* triclinic PdPtSe2O6 (P-1): DFT (LDA) (remark: doubtful: it includes the strain energy of another functional's geometry) energy of mixing ΔE_mix (reference states: PdSeO3 and PtSeO3, both in space group P21/m) -0.479 meV atom⁻¹